Computed values

Task: estimate the G0W0@ωB97X-D3(BJ)//ωB97X-D3(BJ) result for gaseous Cu(hfac) (name: (hexafluoroacetylacetonato)copper) (remark: not checked against measurements).
Answer: binding energy of occupied level 25, counted from the highest, with levels of like energy grouped 25.6 eV, binding energy of occupied level 26, counted from the highest, with levels of like energy grouped 32.7 eV, binding energy of occupied level 27, counted from the highest, with levels of like energy grouped 38.3 eV and binding energy of occupied level 28, counted from the highest, with levels of like energy grouped 41.0 eV